Computed values

SrGa2O4(100) surface (space group P2_1) by DFT-r2SCAN → ionization energy 5.42 eV
In2Ta4O11 (space group R-3c), (10-14) surface by DFT-r2SCAN → ionization energy 5.10 eV